{"formula": "Pb3Sn2S2Se3", "sg": "R3m", "case": "-0.5% biaxial strain in the (11-20) plane", "xc": "SevenNet-0 (machine-learned potential)", "strain energy [meV atom⁻¹]": -0.072, "average in-plane stress (σ_xx + σ_yy)/2 (tensile > 0) [GPa]": -0.408}
{"formula": "BiSbV2O8", "sg": "P2", "case": "+4.5% biaxial strain in the (100) plane, other dimensions held", "xc": "BEEF-vdW", "strain energy [meV atom⁻¹]": 8.385, "average in-plane stress (σ_xx + σ_yy)/2 (tensile > 0) [GPa]": 1.855}
{"formula": "CsNO3", "sg": "Pmmn", "case": "+2% biaxial strain in the (100) plane, other dimensions held", "xc": "r2SCAN", "strain energy [meV atom⁻¹]": 2.339, "average in-plane stress (σ_xx + σ_yy)/2 (tensile > 0) [GPa]": 0.996}
{"formula": "rhombohedral Sb", "sg": "R-3m", "case": "-0.5% biaxial strain in the (11-20) plane", "xc": "r2SCAN", "strain energy [meV atom⁻¹]": 0.355, "average in-plane stress (σ_xx + σ_yy)/2 (tensile > 0) [GPa]": -0.368}
{"formula": "wurtzite MgTe", "case": "+1.5% (0001) biaxial strain, out-of-plane dimension fixed", "xc": "WC", "strain energy [meV atom⁻¹]": 3.389, "average in-plane stress (σ_xx + σ_yy)/2 (tensile > 0) [GPa]": 1.174}
{"formula": "AlGa2P3", "sg": "No. 119", "case": "+3% (001) biaxial strain, out-of-plane dimension fixed", "xc": "r2SCAN", "strain energy [meV atom⁻¹]": 21.12, "average in-plane stress (σ_xx + σ_yy)/2 (tensile > 0) [GPa]": 5.365}
{"formula": "AlBAs2", "sg": "No. 115", "case": "-1.5% equibiaxial strain in (001)", "xc": "PBEsol+D3(BJ)", "strain energy [meV atom⁻¹]": 4.615, "average in-plane stress (σ_xx + σ_yy)/2 (tensile > 0) [GPa]": -2.840}
{"formula": "LiScBaSSe2", "sg": "No. 63", "case": "+1% equibiaxial strain in (100)", "xc": "r2SCAN", "strain energy [meV atom⁻¹]": 1.569, "average in-plane stress (σ_xx + σ_yy)/2 (tensile > 0) [GPa]": 1.055}
{"formula": "Cu2ZnGeTe4", "sg": "I-4", "case": "-1.5% biaxial strain in the (001) plane", "xc": "r2SCAN", "strain energy [meV atom⁻¹]": 2.922, "average in-plane stress (σ_xx + σ_yy)/2 (tensile > 0) [GPa]": -1.167}
{"formula": "BeCd3S4", "sg": "P-43m", "case": "+0.5% biaxial strain in the (001) plane", "xc": "PBEsol", "strain energy [meV atom⁻¹]": 0.168, "average in-plane stress (σ_xx + σ_yy)/2 (tensile > 0) [GPa]": 0.346}
{"formula": "Cu2Sc2Ba3O5S2", "sg": "No. 139", "case": "uniaxial strain ε = -1.5% along [001]", "xc": "MACE-MPA-0 (machine-learned potential)", "strain energy [meV atom⁻¹]": 0.827, "tension-positive uniaxial stress [GPa]": -1.041}
{"formula": "anticotunnite Li2O", "case": "uniaxial strain ε = +0.8% along [100]", "xc": "PBEsol", "strain energy [meV atom⁻¹]": 0.248, "tension-positive uniaxial stress [GPa]": 1.372}
{"formula": "Hg4MgSTe4", "sg": "No. 119", "case": "+1.5% equibiaxial strain in (001)", "xc": "MACE-MPA-0 (machine-learned potential)", "strain energy [meV atom⁻¹]": 1.873, "average in-plane stress (σ_xx + σ_yy)/2 (tensile > 0) [GPa]": 0.571}
{"formula": "K2ScSbTe3S", "sg": "Pm", "case": "-1.2% uniaxial strain along [001]", "xc": "r2SCAN", "strain energy [meV atom⁻¹]": 0.610, "tension-positive uniaxial stress [GPa]": -0.506}
{"formula": "Al4GaP2As3", "sg": "No. 119", "case": "uniaxial strain ε = +1.5% along [110]", "xc": "LDA", "strain energy [meV atom⁻¹]": 1.280, "tension-positive uniaxial stress [GPa]": 1.300}
{"formula": "Pb3Sn2Si3", "sg": "No. 35", "case": "+1% (001) biaxial strain, out-of-plane dimension fixed", "xc": "PET-MAD-S 1.6 (machine-learned potential)", "strain energy [meV atom⁻¹]": 1.995, "average in-plane stress (σ_xx + σ_yy)/2 (tensile > 0) [GPa]": 1.009}